Calculations on monoclinic AlO4Ta [P2/c, monoclinic] with DFT-r2SCAN yield an energy relative to the Pnc2 phase of -31.42 meV per atom.
With PBE+D3(BJ), we obtain for VOF3 [P41] an energy relative to the Pnc2 phase of -101.5 meV per atom.